## PdPt3S8 (P-3m1)
DFT (LDA) results
remark: doubtful: it includes the strain energy of another functional's geometry
E_mix (ref. PdS2 and PtS2, both P-3m1): 5.783 meV/atom